{"formula": "pair of neutral Na and Ga atoms in vacuum", "case": "lowest electronic state found, classical scattering by the repulsive part of the potential, by centre-of-mass energy", "xc": "scalar-relativistic PBE0", "remark": "not checked against measurements", "diffusion cross section at 100 eV [Å²]": 2.82, "diffusion cross section at 300 eV [Å²]": 1.67, "diffusion cross section at 1000 eV [Å²]": 0.795, "diffusion cross section at 3000 eV [Å²]": 0.363}
{"formula": "SiBr2Cl2(a) → SiBrCl2(a) + Br(a) on the Si-terminated (112) face of the tetragonal polymorph of WSi2", "xc": "harmonic transition-state theory on optB88-vdW//rev-vdW-DF2", "remark": "the same calculation in rev-vdW-DF2 missed its lab check on barriers", "log10 of the forward rate constant in s⁻¹ at 200 °C": 8.8, "log10 of the forward rate constant in s⁻¹ at 300 °C": 9.4, "log10 of the forward rate constant in s⁻¹ at 400 °C": 9.9, "base-10 logarithm of the per-site reverse rate constant in s⁻¹ at 300 °C and unit coverages": -5.0, "base-10 logarithm of the reactive sticking coefficient at 300 °C": -2.7}
{"formula": "gaseous CH3C(CH3)NC(CH3)O", "case": "10 Pa in 100 Pa of N2", "xc": "unimolecular rate theory on r2SCAN-D4//PBE0-D3(BJ)", "remark": "the same calculation in ωB97M-V missed its lab check on main-group rates; faster routes may be missing", "common logarithm of the upper bound to the total one-step unimolecular thermal decomposition rate in s⁻¹ at 100 °C": -17.7, "common logarithm of the upper bound to the total one-step unimolecular thermal decomposition rate in s⁻¹ at 200 °C": -9.9, "common logarithm of the upper bound to the total one-step unimolecular thermal decomposition rate in s⁻¹ at 300 °C": -4.8, "common logarithm of the upper bound to the total one-step unimolecular thermal decomposition rate in s⁻¹ at 400 °C": -1.2, "temperature where the upper bound to the summed rate of one-step unimolecular decomposition pathways equals 0.01 s⁻¹ [°C]": 375}
{"formula": "fluorine-passivated α-Al2O3(0001) with 10.2 fluorine atoms per nm²", "case": "reaction Al* + 3 F* + 2 Hacac(g) → Al vacancy + AlF(acac)2(g) + 2 HF(g) at a top Al atom (originally bonded to 3 F and 3 O), in a rebuilt form of the surface, 1.37 nm² cell", "xc": "ωB97M-V//r2SCAN+rVV10", "remark": "r2SCAN+rVV10 missed its lab check on which materials etch; the starting site has a lower form; the surface has many rebuilt forms, and lower ones may exist", "energy of the overall reaction per atom removed [eV]": 3.40}
{"formula": "tetragonal LaB2C2", "sg": "P4/mbm", "case": "r2SCAN structure", "xc": "r2SCAN + spin-orbit coupling", "areal ballistic conductance for transport normal to the (001) plane [×10¹⁵ S/m²]": 0.334, "areal ballistic conductance for transport normal to the (100) plane [×10¹⁵ S/m²]": 0.479, "areal ballistic conductance for transport normal to the (110) plane [×10¹⁵ S/m²]": 0.482, "areal ballistic conductance for transport normal to the (101) plane [×10¹⁵ S/m²]": 0.391, "areal ballistic conductance for transport normal to the (111) plane [×10¹⁵ S/m²]": 0.411}
{"formula": "β-Si3N4(0001) with 6.0 NH2 and 6.0 NH per nm²", "case": "band of the antisymmetric Si-H stretch of SiH3 bonded to N (one mode per cell) at the reacting site after the step N-H* + SiH3(NiPr2) → N-SiH3* + HNiPr2, 1.5 nm² cell", "xc": "rev-vdW-DF2", "remark": "not checked against measurements; the product may have lower forms", "integrated IR absorption intensity per cell, polarised along the surface normal [km/mol]": 1.3}
{"formula": "appearance of F⁺ from gaseous IrF2 under electron impact (co-products: IrF + 2 e⁻)", "xc": "r2SCAN-D4//ωB97X-D3(BJ)", "remark": "not checked against measurements", "0 K thermochemical threshold energy [eV]": 22.29}
{"formula": "decomposition of adsorbed SiI2CH3 to adsorbed SiICH3 and adsorbed I on the silicon-terminated (10-11) face of hexagonal MoSi2", "xc": "RPBE//rev-vdW-DF2", "remark": "not checked against measurements; the surface itself rearranges", "energy change of the surface reaction, each species adsorbed on its own [eV]": -0.74}
{"formula": "Mo(CH3NCH2)(N(CH3)2)3 adsorbed on Si-terminated Mo3Si(110)", "xc": "rev-vdW-DF2", "length of the longest Mo-N bond within the adsorbed species [Å]": 2.32}
{"formula": "Si(100)-(2×1):H with one H per dimer atom versus amorphous SiO2 with 4.1 OH nm⁻²", "case": "initial uptake of HfCl4 after the inhibitor (dimethylamino)trimethylsilane (100 Pa; a full layer wherever it stays), precursor at 10 Pa", "xc": "transition-state theory on rev-vdW-DF2//r2SCAN+rVV10 (no better than guessing on published processes)", "remark": "this method missed its lab check on sticking probabilities; first steps on ideal surfaces, not a film's selectivity; one patch of a glass that a learned potential made; the limits are for a further step that takes 1 s or no time; the slab has a lower form; this approach missed its lab check on selectivity; uptake on SiO2 may be too high", "lower limit of the log10 uptake rate ratio (H-terminated Si/SiO2) at 150 °C": -3.3, "lower limit of the log10 uptake rate ratio (H-terminated Si/SiO2) at 250 °C": -2.5, "log10 uptake rate ratio (H-terminated Si/SiO2, 150 °C, upper bound)": 3.0, "log10 uptake rate ratio (H-terminated Si/SiO2, 250 °C, upper bound)": 2.5}
{"formula": "quartz-type germanium(IV) oxide", "case": "V_O–V_O pair, charge -1, spin 1/2, about C2 symmetry, nucleus: Ge with 3 O at 1.80 to 1.82 Å, 2.74 Å from the atom with the most spin, mean of 2 alike", "xc": "r2SCAN on HSE06 geometries", "⁷³Ge quadrupolar coupling constant [MHz]": 47.2, "spin density integrated over the atom's Voronoi cell [electrons]": 0.192}
{"formula": "thermal ALD of TiSi2 on Si-terminated C54-TiSi2(111) from Ti(N(CH3)2)2Cl2, then SiCl4, then H2", "case": "doses: 10 Pa for 2 s then 100 Pa for 10 s then 100 Pa for 10 s, with 5 s purges", "xc": "a mean-field microkinetic model on optB88-vdW//rev-vdW-DF2 (worse than guessing on published processes)", "remark": "this model missed its lab check; growth from the precursor alone may be false; the model has no sink for the precursor's carbon, so any that stays limits growth; saturation is unsure, as dense layers rebuild the surface; no growth of TiSi2, with solid C favoured; that may be false, as this functional puts deposition too far uphill; the precursor alone deposits more if its residues can form a compound", "net Si growth per cycle at 300 °C [atoms/nm²]": 0.0096, "net Ti growth per cycle at 300 °C [atoms/nm²]": 0.0099}
{"formula": "aluminium nitride", "case": "N_Al center, charge -2, spin 1, about Cs symmetry", "xc": "HSE", "remark": "such values missed their lab check; not corrected for spin contamination; values under 150 MHz may be the supercell's", "spin-spin contribution to the zero-field splitting D [MHz]": 36288, "unsigned ZFS E value (electron spin dipolar term only) [MHz]": 43}
{"formula": "Hf0.5Zr0.5O2:Ga (Pca2₁, 18.8% cation-site substitution, 4.69% of O sites vacant for charge balance)", "case": "stress-free, one quasi-random Hf13Zr13Ga6O61 cell, single domain, axis 1 the long one and 3 along the polarization as counted from fluorite", "xc": "r²SCAN", "remark": "not checked against measurements", "piezoelectric tensor element e33 [C/m²]": -1.46, "piezoelectric tensor element e31 [C/m²]": -1.18, "piezoelectric tensor element e32 [C/m²]": -1.04, "piezoelectric tensor element e15 [C/m²]": -0.08, "piezoelectric tensor element e24 [C/m²]": 0.49}
{"formula": "cubic LiPtIn2 intermetallic", "sg": "Fm-3m", "case": "r2SCAN structure", "xc": "r²SCAN", "mean Fermi velocity v_F [×10⁵ m/s]": 12.7}
{"formula": "CH3C(CH)O* on Ru(10-15)", "xc": "RPBE//rev-vdW-DF2", "remark": "the same calculation in rev-vdW-DF2 missed its lab check", "ΔE_f (vs. CH4(g), H2O(g), H2(g)) [eV]": 3.36}
{"formula": "initially clean bixbyite Y2O3(111) after adsorption of 3.1 HCl/nm²", "case": "1.94 nm² cell", "xc": "r2SCAN+rVV10", "remark": "a rebuilt layer, which a real surface needn't reach", "Bader charge state (average net charge) of newly added Cl attached to 3 Y [e]": -0.80, "average Cl–Y distance for added Cl with 3 bonded Y neighbours [Å]": 2.884}
{"formula": "TiN(100) (clean surface)", "case": "reaction [C4H10O3Si]H* + MoO2Cl2 → [C4H10O3Si]MoOCl2(OH)* at a full inhibitor layer of butyltrihydroxysilane (bound by Si(nBu)(OH)3 → SiC4H11O3* + ½ H2; 5.6 per nm²), less one molecule per cell,, 1.78 nm² cell, gas at 10 Pa", "xc": "transition-state theory on optB88-vdW//r2SCAN+rVV10", "remark": "not checked against measurements; from a constrained structure, not a true saddle; the product can fall back, so it assumes a further step that takes 1 s; the rate leaves out the wait in a deeper state, so may be far too fast; the top may be a constrained point on the way into the layer; with estimated vibrations", "log10(r_net / s⁻¹) per site at 250 °C, competing reactions neglected": -0.6, "log10(r_net / s⁻¹) per site at 400 °C, competing reactions neglected": -3.7, "log10(r_net / s⁻¹) per site at 550 °C, competing reactions neglected": -5.5}
{"formula": "HfO2:Mg (Pca2₁, 3.12% cation-site substitution, 1.56% of O sites vacant for charge balance)", "case": "stress-free, one quasi-random Hf31MgO63 cell, uniform polarization reversal with the polar and spacer layers swapping roles", "xc": "r2SCAN+rVV10", "remark": "not checked against measurements; another path to the same state is lower", "polarization switching barrier [meV per formula unit]": 100.2}
{"formula": "gas-phase dissociative ionization e⁻ + MoCl(OMe) → MoCl⁺ + OCH3 + 2 e⁻", "xc": "PBE0-D3(BJ)//ωB97X-D3(BJ)", "remark": "not checked against measurements", "0 K thermochemical threshold energy [eV]": 11.54}
{"formula": "gas-phase reaction ZnH(OH) → ZnH + OH", "xc": "CCSD(T)//PBE0-D3(BJ)", "remark": "not checked against measurements", "bond dissociation energy at 298 K (as an enthalpy) [kJ mol⁻¹]": 440.1}
{"formula": "clean Si(001)-2×1", "case": "reaction P2(g) → P2* (adsorption of a growth species), 2.36 nm² cell", "xc": "r2SCAN+rVV10", "remark": "not checked against measurements", "energy change on adsorption ΔE [eV]": -3.84}
{"formula": "an O vacancy holding two H in amorphous In-Ga-Zn oxide (In:Ga:Zn = 5:1:6)", "case": "mean over sites", "xc": "DD-PBE0 + transition-state theory with r2SCAN prefactors", "remark": "a learned potential made the glass; not checked against measurements", "log10(k/s⁻¹) of the lowest-barrier metal-to-metal H hop at 100 °C, q = 0": 3.7, "log10(k/s⁻¹) of the lowest-barrier metal-to-metal H hop at 250 °C, q = 0": 6.3, "log10(k/s⁻¹) of the lowest-barrier metal-to-metal H hop at 400 °C, q = 0": 7.8}
{"formula": "W(110) (clean surface)", "case": "C atom (bonded to 2 C, and to 3 W of the surface; one of 2 alike) of intact adsorbed 3-hexyne, coverage 0.88 per nm²", "xc": "RPBE ΔSCF on r2SCAN+rVV10 geometries", "remark": "its lab check passed, but had no case like this", "C 1s binding energy (referenced to the Fermi level, calibrated to one measured line) [eV]": 284.10}
{"formula": "the reaction H2* + Cl* → HCl* + H* on Si-terminated MnP-type RhSi(011) (axes b < a < c)", "xc": "rev-vdW-DF2", "transition-state H–H bond length for the bond being broken [Å]": 1.14, "d_TS(H-Cl), forming bond [Å]": 1.49, "ν_imag of the transition state (magnitude, slab frozen) [cm-1]": 569, "q_ads(TS), net Bader charge [e]": -0.65, "ZPE correction to the forward barrier [eV]": 0.00}
{"formula": "4H-carborundum", "sg": "P63mc", "case": "F_C–V_Si pair, 4H polytype, charge -2, spin 1/2, on the hexagonal site of Si and the quasi-cubic site of C, about C1 symmetry, nucleus: Si with 4 C at 1.84 to 1.89 Å, 1.84 Å from the atom with the most spin", "xc": "DD-PBE0 on HSE06 geometries", "remark": "the isotropic part lacks core polarization", "isotropic hyperfine constant a(²⁹Si) [MHz]": 28.3, "²⁹Si anisotropic hyperfine parameter b (with A∥ = a + 2b) [MHz]": 0.68}
{"formula": "Al(N(CH3)2)Cl/RuAl(100) (Al termination)", "xc": "rev-vdW-DF2", "q_ads (Bader) [e]": 0.19, "ΔΦ upon adsorption (1 adsorbate per 1.07 nm²) [eV]": 0.11, "largest harmonic frequency of the adsorbed species [cm-1]": 2986}
{"formula": "dissociative electron attachment to gas-phase TeCl(SH) forming SH⁻ and TeCl", "xc": "CCSD(T)//ωB97X-D3(BJ)", "remark": "not checked against measurements", "0 K thermochemical threshold energy [eV]": -0.07}
{"formula": "Ag substitutional at the Se site of freestanding single-layer 2H-MoSe2", "xc": "HSE", "stable charge state at midgap Fermi level [e]": 0.00, "highest stable charge state [e]": 1, "most negative thermodynamically stable charge [e]": -1}
{"formula": "an isolated pair of neutral Na and Al atoms", "case": "lowest electronic state found, head-on collision, by centre-of-mass energy", "xc": "scalar-relativistic r2SCAN", "remark": "not checked against measurements", "turning-point distance for a collision energy of 1000 eV [Å]": 0.3446, "turning-point distance for a collision energy of 3000 eV [Å]": 0.2108}
{"formula": "single hydrogen atom adsorbed on the clean β-Mo2N(001) surface", "case": "coverage 0.69 per nm²", "xc": "r2SCAN+rVV10", "remark": "the surface is metastable, as it has a lower form", "surface distortion energy [eV]": 0.05, "adsorbate-surface interaction energy E_int at the adsorbed geometry [eV]": -2.87, "E_ads,nl (nonlocal dispersion part of the adsorption energy) [eV]": -0.05, "ΔZPVE upon adsorption [eV]": 0.14, "highest adsorbate harmonic frequency [cm-1]": 813}
{"formula": "WSe2 in the monolayer limit", "case": "recoil ejection of Se from the surface, kick along the outward normal to the Se atom, which has 3 Se-W bonds to the surface and is outermost, 1.51 nm² cell at 0 K", "xc": "r²SCAN", "mean length of its Se-W bonds to the surface (before the kick) [Å]": 2.53, "q(Se) of the kicked atom (Bader partitioning, before recoil) [e]": -0.50, "pre-recoil average Bader net charge of the tungsten atoms bonded to it [e]": 0.99}